Calculated properties

According to PBEsol on rescaled r2SCAN geometries, the bound C–vacancy pair, with the vacancy on the N site, in ZrN [Fm-3m, #225] (C uptake from CH4 with H2 evolution, at a site bordered by 6 Zr, counting the cost of creating the vacancy by moving one N to its elemental phase) (remark: not checked against measurements) has a heat of solution without zero-point correction of 3.03 eV and an E_sol incl. r2SCAN ZPE of 2.49 eV. According to DD-PBE0, molecular O2 at an interstitial site in a-InGaZnO4 generated with a cooling rate of 270 K/ps (at a void-edge site hosting molecular O2 (S = 1) at q = 0, neither O coordinated to a metal) (remark: a learned potential made the glass; not checked against measurements, and a related check on crystals missed; one site in one model) has a U_eff of 0.04 eV. According to transition-state theory on rev-vdW-DF2//r2SCAN+rVV10, the reaction [C6H4N3]* + MoCl5 → Cl* + [C6H4N3]MoCl4 at a full inhibitor layer of benzotriazole (bound by benzotriazole + OH* → C6H4N3* + H2O; 2.1 per nm²) on amorphous SiO2 with 4.1 OH/nm² (in-plane cell area 1.45 nm², pressure of the gas 10 Pa) (remark: not checked against measurements; from a constrained structure, not a true saddle; one patch of a glass that a learned potential made; the slab has a lower form; with estimated vibrations) has a lg(r_net / s⁻¹) per site, competing pathways excluded, T = 250 °C of -12.1, a lg(r_net / s⁻¹) per site, competing pathways excluded, T = 400 °C of -9.6 and a lg(r_net / s⁻¹) per site, competing pathways excluded, T = 550 °C of -8.0. At the r2SCAN level, an O vacancy (charge +1; the missing O was bonded to 3 In and 1 Zn; nearest metals Zn at 1.8 Å, In at 2.3 Å, In at 2.5 Å, In at 2.8 Å and In at 2.9 Å) in amorphous oxide with a metal composition of In:Ga:Zn = 5:1:6 (remark: not checked against measurements; a learned potential made the glass; it may ionize in a larger cell; this form is never the stable one in HSE06) shows a second-moment width √M_2 of the full In, Ga and H ESR hyperfine envelope of 121.7 mT, a standard deviation of the full EPR spectrum due to In, Ga and H hyperfine splittings excluding the largest-contributing nucleus of 22.8 mT and a PR_spin (fraction of cell, ≈160 atoms) of 0.086. At the PBE0-D3(BJ)/SMD//B3LYP-D4 with no outer waters level, the aqueous conversion of [Cd(C2H4O7P2)(H2O)4]²⁻ (distorted octahedral, singlet, ligand bound by 2 phosphoryl O, protonated at alcohol O) to [Cd(C2H5O7P2)(OH)(H2O)2]²⁻ (trigonal bipyramidal, singlet, ligand bound by 2 phosphoryl O, protonated at alcohol O and phosphoryl O) (balanced by liquid water; ligand, in any protonation state: 1-hydroxyethane-1,1-diphosphonate) (remark: not checked against measurements) shows a standard Gibbs free energy change at 25 °C of -3.7 kJ mol⁻¹. According to LDA, a bilayer of MoSSe (S-Mo-Se from the bottom) on WSe2 in AbA BaB stacking (sites lettered from the bottom, anions in capitals, strained to a common lattice) (remark: not checked against measurements) has an interlayer gap Δz between the interfacial atomic planes of 2.977 Å, a potential step ΔV (upper minus lower vacuum) of 556.6 mV, an interlayer shear phonon frequency with the layers treated as rigid of 19.9 cm^-1 and a layer-breathing mode (LBM) frequency for rigid layers of 32.5 cm^-1. At the ωB97M-V/C-PCM//B3LYP-D4 level, the aqueous oxidation of the Ge-Ge bond of Ge(GeH3)2F-GeH3 (a cluster model of germanium) by HO2⁻ (3 further explicit waters, etchant at 1 mol/L, multistep oxidation) (remark: this method missed its lab check; the change with temperature is unreliable; ωB97M-V's barriers for Ge and SiGe are far above those from measured etch rates) shows a log10 k (Eyring, per bond, k in s⁻¹, 80 °C, 1 M etchant) of 0.3. According to rev-vdW-DF2, the molybdenum (111) surface with adsorbed NH3 (A = 1.2 nm²) has a mean energy of adsorption per adsorbed species at 0.8 nm⁻² (more negative = stronger binding, zero = unbound) of -1.09 eV, a mean energy of adsorption per adsorbed species at 3.3 nm⁻² (more negative = stronger binding, zero = unbound) of -0.98 eV, a mean energy of adsorption per adsorbed species at 5.8 nm⁻² (more negative = stronger binding, zero = unbound) of -0.86 eV, a mean energy of adsorption per adsorbed species at 7.5 nm⁻² (more negative = stronger binding, zero = unbound) of -0.74 eV and a mean energy of adsorption per adsorbed species at 9.2 nm⁻² (more negative = stronger binding, zero = unbound) of -0.62 eV. According to ωB97X-D3(BJ), gaseous GaCpMe2⁻ (doublet, rearranged, anion of: (cyclopentadienyl)dimethylgallium) has a vibrational zero-point energy of 4.163 eV. According to r2SCAN, a Ga atom (with a share of the trapped electrons; neighbours O at 1.88, 1.88 and 1.92 Å; nearest metal Ga at 2.48 Å; 4.72 Å from the defect) at an O vacancy holding one H (charge -1; as H on metal; the missing O was bonded to 2 Ga and 1 Zn; nearest metals Ga at 1.9 Å, Zn at 1.9 Å, Ga at 2.4 Å, Zn at 3.2 Å and Ga at 3.3 Å) in amorphous Ga-Zn oxide (Ga:Zn = 1:1) (remark: a learned potential made the glass; metals trap two of the electrons, and in HSE06 such forms are almost never as stable as charge +1) has an excess s-electron population in the atomic sphere over that of the same atom in the absence of the defect of 0.10. At the r2SCAN + T-matrix and Boltzmann transport level, Si_Ga in alpha-Ga2O3 [R-3c, #167] (q = +1, defect density 1×10²⁰ cm⁻³, without phonon-carrier scattering, orientational average) (remark: this method missed its lab check on dopants that give free carriers; the defect's scattering is probably a little low) shows a κ_L (300 K, defect IFC perturbation only) of 15.5 W/(m K). At the optB88-vdW//rev-vdW-DF2 level, the reaction Ru(tmm)* → Ru* + tmm* on Ru(0001) (tmm: trimethylenemethane) (remark: the same calculation in rev-vdW-DF2 missed its lab check) shows a transition-state energy relative to the adsorbed reactant of 0.33 eV. At the PBE0-D3(BJ)/SMD//B3LYP-D4 level, Ti-O bond breaking by aqueous H2O2 in the Ti(OH)3-OSi(OH)3 cluster model of Ti silicate without splitting the etchant's O-O bond (with 3 more explicit water molecules and 1 mol dm⁻³ etchant, entering group attaches to the metal first, not the most favourable route found) (remark: this method missed its lab check; the metal has fewer neighbors than in many solids, so may react far more easily than its film; the metal may hold too few waters; ωB97M-V's barriers on metals are below measured ones; forms with a further bridge, which can be much lower, were left out) shows a Gibbs energy of activation at 25 °C taken as the largest increase from the reactants or any preceding minimum of 54.1 kJ mol⁻¹. According to r2SCAN+rVV10, the reaction CH3(g) + H* → CH4(g) (abstraction by a radical) at a surface Si atom on (110)-oriented Si surface capped with H atoms (simulation cell of area 1.25 nm²) has a μ_z(TS) − μ_z(initial surface) per cell with z pointing out of the surface of 0.06 e Å, a Hirshfeld (stockholder) charge of the reacting Si atom in the transition structure of 0.06 e, a Hirshfeld (stockholder) charge of the reacting H atom in the transition structure of -0.05 e, a Hirshfeld (stockholder) charge of the reacting C atom in the transition structure of -0.10 e and a Δμ_z per cell (z outward, surface after the step minus surface before, any gaseous product removed) of -0.01 e Å. According to PBEsol + Boltzmann transport with a constant mean free path, Ir4Ca3Ge4 [I-43m, #217] (r2SCAN-optimized geometry) (remark: the same calculation in r2SCAN missed its lab check) has a 1/(e·abs(mean R_H)) at 295 K of 2.67 ×10²² cm⁻³ and a μ_Hall/ℓ (T = 295 K, MFP ℓ in nm) of 0.784 cm²/(V s). According to rev-vdW-DF2, dissociation of adsorbed cyclo[CH(SiCl3)CHCHCHCH] into adsorbed Cp and adsorbed SiCl3 on Ru/Si-terminated CsCl-type RuSi(110) (remark: this method missed its lab check) has a transition-state energy relative to the adsorbed reactant of 1.72 eV and a saddle-point energy with respect to the gaseous reactant of 0.28 eV.